DFT results

r2SCAN+rVV10 predicts that KPtVO4 (C2/m) has an energy of formation of -1.9 eV/atom. DFT-HSE06 predicts that Cs3K2Mg4F13 (I4/mmm) has a calculated least direct gap of 8.81 eV. r2SCAN+rVV10 predicts that InVO2F4 (P2/c) has a net moment of 0.0 μB/atom. DFT-r2SCAN predicts that CuVO3 (Pnma) has a volume of 13 Å³/atom. r2SCAN+rVV10 predicts that half-Heusler TaFeSb (F-43m) has a density of 11.61 g/cm³, an energy above competing phases of -58 meV/atom and a cohesive energy of 5.56 eV/atom. r2SCAN+rVV10 predicts that KScTe2 (10-11) (R-3m) has a surface energy of 0.5 J/m2. DD-r2SCANH with spin-orbit coupling gives kesterite Cu2BeSnS4 a calculated band gap of 1.7 eV. r2SCAN+U predicts that NiSbF5 (C2/c) has an energy of formation of -2.3 eV/atom. r2SCAN+rVV10 predicts that Ni4Ge3Si (210) (P21/m) (NSP calculation) has a surface energy of 1.8 J/m2. r2SCAN+rVV10 predicts that Ag2NiSiSe4 (P1) has a net moment of 0.0 μB/atom. DFT-r2SCAN gives Ba2Zr7O16 (R-3) a calculated least direct gap of 4.56 eV. DFT-r2SCAN gives ScMo2 (Fd-3m) an energy of formation of 0.0 eV/atom. r2SCAN+rVV10 gives CuInZrSe2S (Cmcm) a net moment of 0.0 μB/atom. DFT-r2SCAN predicts that HfTa2C3 (111) (P4/nmm) has a work function of 3.4 eV. DFT-r2SCAN predicts that RhAuAl2 (100) (Cmme) has a surface energy of 1.6 J/m2. DFT-r2SCAN gives UZnAsN (R-3m) a net moment of 0.5 μB/atom. r2SCAN+rVV10 predicts that Rb2CrSe3 (11-2) (C2/m) has a surface energy of 0.3 J/m2. DFT-r2SCAN predicts that Fe2Al3 (I4/mmm) has a bulk modulus of 123 GPa. r2SCAN+rVV10 gives KYGeO4 (Pnma) an energy of formation of -2.7 eV/atom. DFT-r2SCAN predicts that Ac3Cu4Si4 (I4/mmm) has an energy of formation of -0.5 eV/atom. DFT-r2SCAN gives a neutral N vacancy in Na5Ca7Co4N12 (Pm) a change of the net moment by a vacancy of 1 μB. DFT-r2SCAN predicts that the (115) surface of Ni7In2GaN2 (Amm2) (no spin) has a surface energy of 1.3 J/m2. DFT-r2SCAN predicts that CoGe3 (Cmce) (remark: the magnetic order is undecided) has a net moment of 0.0 μB/atom. HSE06, as a correction to r2SCAN+rVV10 gives CdF2 (110) (P42/mnm) an ionisation energy by HSE06 of 9.83 eV and an electron affinity by HSE06 of 4.85 eV. Measurements on CdF2 (Fm-3m) find an ionisation energy of 11.7 eV (photoemission threshold, Ar-sputtered and annealed surface, UPS). Measurements on CdF2 (fluorite, Fm-3m) find an electron affinity of 4 eV (single crystal, photoemission yield).